[DFT (LDA)] ordered MoS₀.₅Se₁.₅ (No. 8), atomically thin sheet, 1-layer slab (remark: doubtful: it includes the strain energy of another functional's geometry): ΔE_f = -0.8 eV per atom
[DFT (LDA)] VTiS₄ (No. 10) (remark: doubtful: it includes the strain energy of another functional's geometry): ΔE_f = -1.3 eV per atom